First-principles data

Calculations on the reaction O-H* + ZnEt2 → O-ZnEt* + C2H6 (ZnEt2 = diethylzinc) at a full inhibitor layer of butanethiol (bound by BuSH + OH* → C4H9S* + H2O; 3.3 per nm²), less one molecule per cell, on amorphous HfO2 with 6.7 OH per nm² (1.19 nm² cell, gas at 10 Pa) with transition-state theory on HSE06-D3(BJ)//r2SCAN+rVV10 (remark: not checked against measurements; one patch of a glass that a learned potential made; with estimated vibrations) yield a Arrhenius activation energy of the reaction from the adsorbed state (250 °C) of 0.49 eV, a log10 of the rate constant of the reaction from the adsorbed state in s⁻¹ (250 °C) of 7.4, a log10 of the reverse rate constant in s⁻¹ (250 °C) of -4.5, a Arrhenius activation energy of desorption of the gaseous product (250 °C) of 0.31 eV, a log10 of the rate constant of desorption of the gaseous product in s⁻¹ (250 °C) of 11.6 and a log10 of the reaction probability per collision (250 °C) of -3.2.